With r2SCAN+U shifted to the HSE06 gap, we obtain for NiMn<sub>3</sub>Sn<sub>2</sub>P<sub>6</sub>O<sub>24</sub> [P1, no. 1] a refractive index at long wavelengths of 1.90, an electronic permittivity of 3.62, a refractive index at 589 nm of 1.18, a birefringence at long wavelengths of 0.254, a birefringence at 589 nm of 1.025 and an onset of direct absorption at 1 per μm of 1.55 eV.

With r2SCAN+rVV10 shifted to the HSE06 gap, we obtain for C24H40CoN2Si2 [P-1] a refractive index at long wavelengths of 1.69, an electronic permittivity of 2.86, a refractive index at 589 nm of 1.73, a birefringence at long wavelengths of 0.072, a birefringence at 589 nm of 0.090 and an onset of direct absorption at 1 per μm of 3.82 eV.

Calculations on C<sub>4</sub>H<sub>12</sub>O<sub>14</sub>P<sub>2</sub>Zn [P-1, no. 2] with r2SCAN+rVV10 shifted to the HSE06 gap yield a refractive index at long wavelengths of 1.56, an electronic permittivity of 2.43, a refractive index at 589 nm of 1.57, a birefringence at long wavelengths of 0.098, a birefringence at 589 nm of 0.102 and a Abbe number of 77.

With r2SCAN+rVV10 shifted to the HSE06 gap, we obtain for Ba2EuI6 [P-62m] a refractive index at long wavelengths of 1.98, an electronic permittivity of 3.91, a refractive index at 589 nm of 2.02, a birefringence at long wavelengths of 0.021, a birefringence at 589 nm of 0.022 and a Abbe number of 30.

Calculations on ReTlF<sub>6</sub> [C2/m, no. 12] with r2SCAN shifted to the HSE06 gap yield a refractive index at long wavelengths of 1.71, an electronic permittivity of 2.93, a refractive index at 589 nm of 1.38, a birefringence at long wavelengths of 0.067, a birefringence at 589 nm of 0.618 and an onset of direct absorption at 1 per μm of 1.90 eV.

With r2SCAN+rVV10 shifted to the HSE06 gap, we obtain for NaLiMnTe2 [P3m1] a refractive index at long wavelengths of 2.36, an electronic permittivity of 5.58, a refractive index at 589 nm of 2.55, a birefringence at long wavelengths of 0.031, a birefringence at 589 nm of 0.048 and an onset of direct absorption at 1 per μm of 2.76 eV.

Calculations on CsSi3As3 [Pbam] with r2SCAN+rVV10 shifted to the HSE06 gap yield a refractive index at long wavelengths of 2.83, an electronic permittivity of 8.01, a refractive index at 589 nm of 3.22, a birefringence at long wavelengths of 0.287, a birefringence at 589 nm of 0.421 and an onset of direct absorption at 1 per μm of 1.94 eV.

With r2SCAN shifted to the HSE06 gap, we obtain for ordered ZrIrSb<sub>0.5</sub>As<sub>0.5</sub> [Pm, no. 6] a refractive index at long wavelengths of 3.81, an electronic permittivity of 14.5, a refractive index at 589 nm of 4.47, a birefringence at long wavelengths of 0.007, a birefringence at 589 nm of 0.028 and an onset of direct absorption at 1 per μm of 1.51 eV.

With r2SCAN+rVV10 shifted to the HSE06 gap, we obtain for K2CdNpS4 [P2/m] a refractive index at long wavelengths of 2.24, an electronic permittivity of 5.03, a refractive index at 589 nm of 2.38, a birefringence at long wavelengths of 0.164, a birefringence at 589 nm of 0.240 and an onset of direct absorption at 1 per μm of 2.50 eV.

With r2SCAN+rVV10 shifted to the HSE06 gap, we obtain for PuBaCl<sub>4</sub> [C2/c, no. 15] a refractive index at long wavelengths of 1.99, an electronic permittivity of 3.97, a refractive index at 589 nm of 2.17, a birefringence at long wavelengths of 0.338, a birefringence at 589 nm of 0.666 and an onset of direct absorption at 1 per μm of 1.69 eV.

Calculations on UK<sub>3</sub>O<sub>2</sub>F<sub>5</sub> [I4<sub>1</sub>/a, no. 88] with r2SCAN shifted to the HSE06 gap yield a refractive index at long wavelengths of 1.54, an electronic permittivity of 2.37, a refractive index at 589 nm of 1.55, a birefringence at long wavelengths of 0.060, a birefringence at 589 nm of 0.060 and a Abbe number of 58.

With r2SCAN shifted to the HSE06 gap, we obtain for AgSiF6 [P-1] a refractive index at long wavelengths of 1.57, an electronic permittivity of 2.47, a refractive index at 589 nm of 1.61, a birefringence at long wavelengths of 0.211, a birefringence at 589 nm of 0.261 and a Abbe number of 17.